Compound; Symmetry; Case; Functional; avg. NN distance r_NN [angstrom]; Film thickness t from the outermost nuclear positions [angstrom]; Shortest interatomic distance d_min [angstrom]
ordered Mg0.2Cd0.4Hg0.4S(100) slab; Imm2; 4.1 Å film; DFT (r2SCAN); 2.438; 3.865; 2.365